Calculations on CH(ads) → C(ads) + H(ads) on Mo(111) with RPBE//rev-vdW-DF2 yield a forward activation barrier from the adsorbed reactant of 0.78 eV.
With RPBE//rev-vdW-DF2, we obtain for the reaction Ru(cyclo[CH2CHCHCHCHCH])(cymene)* → Ru(cymene)* + cyclo[CH2CHCHCHCHCH]* on Ru(10-11) (cymene: p-cymene) (remark: the barrier may be too low, as DFT didn't follow the whole path; the barrier may be far too high, as the path may not begin at the reactant's lowest pose) a forward activation barrier from the adsorbed reactant of 0.44 eV.